DFT results

When Al2SeS [P2/m] is calculated with r²SCAN+D3(BJ), the hole effective mass (harmonic mean over directions) is 0.558 m_0 and the Γ-point frequency of the computational cell's topmost phonon branch is 483.8 cm-1.
When YCuTe2 [I-42d, #122] is calculated with DFT-PBEsol, the hole effective mass (harmonic mean over directions) is 1.477 m_0, the C11 is 58.98 GPa, the C12 is 44.55 GPa, the C13 is 44.92 GPa and the C33 is 46.14 GPa.
We ran TASK on ZnCsP [P6_3/mmc, #194] and found that its hole effective mass (harmonic mean over directions) is 0.270 m_0.
We ran rev-vdW-DF2 on GaYSe3 [P3m1, #156] (remark: doubtful: the gap is so narrow that the bands may be inverted) and found that its hole effective mass (harmonic mean over directions) is 0.443 m_0.